1. In8Mg7CuF40 (space group P-1), (01-1) facet: r2SCAN surface energy σ 0.5 J/m²
2. Nb5Si3B (space group P63/mcm), (10-10) facet: PBEsol surface energy σ 2.5 J/m²
3. Pb3MgLi5 (space group P3m1), (0001) facet: r2SCAN surface energy σ 0.4 J/m²
4. CaCu3V4O12 (space group Im-3), (100) surface: r2SCAN surface energy σ 1.2 J/m²
5. A15 PdTi3, (210) facet: r2SCAN surface energy σ 2.1 J/m²
6. Pt8Ba3K (space group R3m), (0001) facet: r2SCAN surface energy σ 0.9 J/m²
7. RePd15Se32 (space group P-1), (001) facet: r2SCAN surface energy σ 0.4 J/m²
8. calcium-ferrite-type Co2CaO4, (111) facet, spin polarization neglected: r2SCAN surface energy σ 2.1 J/m²